Simulation summary

Q: What does r2SCAN + T-matrix and Boltzmann transport give for chromium replacing carbon (Cr_C) in beta-SiC (Q = +1 e, N_unpaired = 3, Cr shifted off the lattice site (quasi-interstitial with adjacent vacancy), free-carrier scattering omitted, N_defect = 1 x 10^20 cm^-3, at 300 K within the RTA) (remark: this method missed its lab check on dopants that give free carriers; the defect's scattering is probably a little low; leaves out scattering by the defect's spin or reorientation; may not be converged in the phonon mesh)?
A: The phonon frequency (below which 50% of the heat is carried) is 1.9 THz and the phonon mean free path (below which 50% of the heat is carried) is 4200 nm.